| Formula | Symmetry | System | Theory | Remark | Result |
|---|---|---|---|---|---|
| an interstitial O2 molecule in amorphous In-Ga-Zn oxide (In:Ga:Zn = 4:1:1) | - | at a site beside a void where it rests at charge 0 as a triplet O2 molecule, with O bonded to no metal, and O bonded to no metal, Fermi level at the conduction band minimum, against O2 gas | HSE06 | a learned potential made the glass; not checked against measurements, and a related check on crystals missed; without dispersion; one site in one model | charged-state formation energy (q = 0) 0.65 eV; charged-state formation energy (q = -1) 0.10 eV; charged-state formation energy (q = -2) 0.28 eV |
| Hf$_{0.5}$Zr$_{0.5}$O$_2$:Y,Ge (antipolar Pbca, Y = 6.25% of cations, Ge = 3.12% of cations, compensating V_O = 1.56% of O sites) | - | stress-free, one quasi-random Zr15Hf14Y2GeO63 cell | r2SCAN+rVV10 | - | mean atomic charge of Y from Bader analysis 2.25 e; mean atomic charge of Hf from Bader analysis 2.72 e; mean atomic charge of Zr from Bader analysis 2.69 e; mean atomic charge of Ge from Bader analysis 2.53 e; mean atomic charge of O from Bader analysis -1.36 e |
| adsorbed H atom on W(110) | - | - | r2SCAN+rVV10//rev-vdW-DF2 | the same calculation in rev-vdW-DF2 missed its lab check | E$_f$ [reference species: H$_2$(g)] -0.89 eV |
| ZrSiO4 | I41/amd | Cl on O's site | DD-RSH-CAM | this method missed its lab check | (+/-) level relative to the valence band maximum 6.16 eV; (+/-) level's depth below the conduction band minimum 1.81 eV |